According to hybrid DFT (HSE06), N on O's site next to Sc on Hf's site in HfO2 (Pca21) (charge +1, spin 1/2, on the O site with 3 Hf at a mean 2.10 Å, about C1 symmetry, nucleus: O with 1 N at 1.39 Å, 2 Hf at 2.20 to 2.41 Å and 1 Sc at 2.27 Å, 1.39 Å from the atom with the most spin) (remark: the electron may be partly the host's own) has a ¹⁷O A-tensor eigenvalue of smallest magnitude of 8.96 MHz, a ¹⁷O A-tensor eigenvalue of intermediate magnitude of 12.6 MHz, a ¹⁷O principal hyperfine coupling constant (largest in magnitude) of -56.4 MHz and a core spin-polarisation contribution to A_iso(¹⁷O) of 16.4 MHz.

According to hybrid DFT (HSE06), a Co substitutional on Zr (Co_Zr) in monoclinic ZrO₂ (#14) (charge -1, spin 2, about C1 symmetry, nucleus: O with 1 Co at 2.11 Å and 3 Zr at 2.15 to 2.27 Å, 2.11 Å from the atom with the most spin) has a ¹⁷O A-tensor eigenvalue of smallest magnitude of -6.41 MHz, a ¹⁷O A-tensor eigenvalue of intermediate magnitude of -7.73 MHz, a ¹⁷O principal hyperfine coupling constant (largest in magnitude) of -18.6 MHz and a core spin-polarisation contribution to A_iso(¹⁷O) of 3.45 MHz.

According to hybrid DFT (HSE06), a F substitutional on O neighboring a Ge substitutional on Al (F_O–Ge_Al) in sapphire (Al₂O₃) (charge +1, spin 1/2, about C1 symmetry, nucleus: O with 1 Ge at 1.88 Å and 3 Al at 1.89 to 2.05 Å, 1.88 Å from the atom with the most spin) (remark: this charge is never the stable one) has a ¹⁷O A-tensor eigenvalue of smallest magnitude of -5.04 MHz, a ¹⁷O A-tensor eigenvalue of intermediate magnitude of -5.12 MHz, a ¹⁷O principal hyperfine coupling constant (largest in magnitude) of -15.3 MHz and a core spin-polarisation contribution to A_iso(¹⁷O) of 2.23 MHz.